Calculated properties

LaY(AsO4)2 (I-4)
functional: r2SCAN meta-GGA
electrons per atom (filled shells, La 5d): 1.1
band centre from the valence band top (filled shells, La 5d): -2.93 eV
electrons per atom (filled shells, La 4f): 0.2
band centre from the valence band top (filled shells, La 4f): -1.82 eV
electrons per atom (filled shells, Y 4d): 1.1
band centre from the valence band top (filled shells, Y 4d): -2.92 eV

Sr3Sn2S7 (Pbam)
functional: r2SCAN meta-GGA
electrons per atom (filled shells, Sn 5s): 1.2
band centre from the valence band top (filled shells, Sn 5s): -7.93 eV
electrons per atom (filled shells, Sn 5p): 2.0
electrons per atom (filled shells, S 3p): 5.0
band centre from the valence band top (filled shells, S 3p): -1.69 eV

AgAuTe2 (C2/m)
functional: r2SCAN+rVV10
electrons per atom (filled shells, Ag 4d): 9.8
band centre from the Fermi level (filled shells, Ag 4d): -4.68 eV
electrons per atom (filled shells, Au 5d): 9.6
band centre from the Fermi level (filled shells, Au 5d): -4.28 eV
electrons per atom (filled shells, Te 5s): 1.9
band centre from the Fermi level (filled shells, Te 5s): -11.54 eV

Fr3AuSi4 (Pmmn)
functional: r2SCAN meta-GGA
electrons per atom (filled shells, Au 5d): 9.7
band centre from the valence band top (filled shells, Au 5d): -4.38 eV
electrons per atom (filled shells, Si 3p): 3.0
band centre from the valence band top (filled shells, Si 3p): -2.26 eV